Simulation summary

4H-silicon carbide, substitutional Cl on the C site adjacent to substitutional vanadium on the Si site, C(h) and Si(h) sites, total moment 2 μB at q = 0 and 3 μB at q = -1, metastable geometry at q = 0 | r²SCAN (remark: the spin is unsure; depends on the cell's size; such values missed their lab check) | emission FWHM at 0 K for hole capture in charge state -1 0.40 eV
clean Au(111) single-crystal surface, ordered monolayer of the sulfonic acid C12H26O3S (R-SO3H → RSO3* + ½ H2, R = dodecyl), areal density 3.92 nm⁻², 2-molecule supercell | BEEF-vdW on rev-vdW-DF2 geometries (remark: not checked against measurements; without the herringbone reconstruction) | SAM formation energy per molecule vs the unfunctionalized surface and gas-phase precursor (negative if exothermic) -0.46 eV | work function of the surface without the monolayer 5.39 eV